Simulation summary

Formula & Space group & Case & Functional & Remark & Surface energy [J/m²] & expt. \\
\hline
Sr$_{3}$Zn$_{4}$Ge$_{4}$ & Immm & (011) facet & DFT (r2SCAN) & - & 0.87 & - \\
FePd$_{6}$Bi & Fm$\bar{3}$m & (100) facet & DFT (r2SCAN) & - & 1.42 & - \\
ordered NaBr$_{0.5}$Cl$_{0.5}$ & R$\bar{3}$m & (10$\bar{1}$4) facet & DFT (r2SCAN) & - & 0.18 & - \\
ordered Ag$_{2}$ZnGe$_{0.125}$Si$_{0.875}$Se$_{4}$ & I$\bar{4}$ & (110) facet & DFT (r2SCAN) & may be polar & 0.45 & - \\
MgZn4S5 & I-4 & (312) surface & DFT (r2SCAN) & - & 0.57 & - \\
γ-titanium monoaluminide & P4/mmm & (100) facet & DFT-PBEsol & - & 2.12 & - \\
Zr$_{5}$Rh$_{2}$In$_{4}$ & Pbam & (100) facet & DFT (r2SCAN) & - & 1.59 & - \\
ZnGaAsS & R3m & (01$\bar{1}$8) facet & DFT (r2SCAN) & - & 0.60 & - \\
stishovite (silicon(IV) oxide) & P4$_{2}$/mnm & (001) facet & DFT (r2SCAN) & - & 2.63 & SiO2 (phase not stated): mean surface energy = 0.3 J/m² \\
ThB4 & P4/mbm & (211) surface & r2SCAN+rVV10 & - & 2.28 & - \\
La$_{2}$SnTe & I4$_{1}$/amd & (100) facet & r2SCAN+rVV10 & - & 0.68 & - \\
CdSnSbP & Cc & (11$\bar{1}$) facet & r2SCAN+rVV10 & - & 0.68 & - \\
LiTeBr4 & Cccm & (111) surface & r2SCAN+rVV10 & - & 0.18 & - \\
spinel zinc indate & Fd$\bar{3}$m & (310) facet & DFT (r2SCAN) & may be polar & 1.34 & - \\
chalcopyrite AuInSe$_{2}$ & - & (100) facet & DFT (r2SCAN) & perhaps lowered by a distortion & 0.13 & - \\
Y$_{16}$Rh$_{15}$Sn & Fm$\bar{3}$m & (210) facet & DFT (r2SCAN) & - & 1.40 & - \\